DFT results

## gas-phase dissociative electron attachment e⁻ + PEt3 → PEt2 + C2H5⁻
PBE0-D3(BJ)//ωB97X-D3(BJ) results
remark: not checked against measurements
thermochemical threshold energy at 0 K: 3.27 eV

## gas-phase SiH⁺ production via e⁻ + SiH(SH) → SiH⁺ + SH + 2e⁻
r2SCAN-D4//ωB97X-D3(BJ) results
remark: not checked against measurements
thermochemical threshold energy at 0 K: 12.01 eV

## gas-phase dissociative ionization e⁻ + MoMeF → MoMe⁺ + F + 2 e⁻
PBE0-D3(BJ)//ωB97X-D3(BJ) results
remark: not checked against measurements
thermochemical threshold energy at 0 K: 12.38 eV

## polar dissociation of an isolated WCl5(AsH3) molecule to WCl5⁻ and AsH3⁺ by electron impact
r2SCAN-D4//ωB97X-D3(BJ) results
remark: not checked against measurements
thermochemical threshold energy at 0 K: 7.05 eV

## gas-phase dissociative attachment (e + YH2(NH2) → NH2 + YH2⁻)
B2GP-PLYP-D3(BJ)//ωB97X-D3(BJ) results
remark: not checked against measurements
thermochemical threshold energy at 0 K: 3.53 eV

## gas-phase dissociative ionization e⁻ + Rh(acac) → Rh + acac⁺ (rearranged) + 2 e⁻, acac: acetylacetonato
PBE0-D3(BJ)//ωB97X-D3(BJ) results
remark: not checked against measurements; a ground state's spin is unsure; an atom's spin-orbit lowering may be too small
thermochemical threshold energy at 0 K: 11.59 eV

## gas-phase ion-pair formation e⁻ + GaMe3(NMe3) → GaMe2(NMe3)⁺ + CH3⁻ + e⁻
PBE0-D3(BJ)//ωB97X-D3(BJ) results
remark: not checked against measurements
thermochemical threshold energy at 0 K: 8.02 eV

## gas-phase ion-pair formation e⁻ + SeCl(OEt) → SeCl⁻ + OEt⁺ (rearranged) + e⁻
PBE0-D3(BJ)//ωB97X-D3(BJ) results
remark: not checked against measurements
thermochemical threshold energy at 0 K: 6.26 eV

## dissociative ionization of gaseous BF2(NH3) into BF(NH3) + F⁺ + 2 e⁻ by electron impact
r2SCAN-D4//ωB97X-D3(BJ) results
remark: not checked against measurements; a ligand is only loosely held, with no true bond
thermochemical threshold energy at 0 K: 23.50 eV

## the gas-phase ion-pair formation e⁻ + ReOF5 → ReF5⁺ + O⁻ + e⁻
B2GP-PLYP-D3(BJ)//ωB97X-D3(BJ) results
remark: not checked against measurements
thermochemical threshold energy at 0 K: 14.19 eV

## gas-phase ion-pair formation e⁻ + InMe2(SiMe3) → InMe(SiMe3)⁺ + CH3⁻ + e⁻
ωB97M-V//ωB97X-D3(BJ) results
remark: not checked against measurements
thermochemical threshold energy at 0 K: 7.98 eV

## gas-phase dissociative ionization e⁻ + SiCpF → SiCp⁺ + F + 2 e⁻
CCSD(T)//ωB97X-D3(BJ) results
remark: not checked against measurements
thermochemical threshold energy at 0 K: 11.26 eV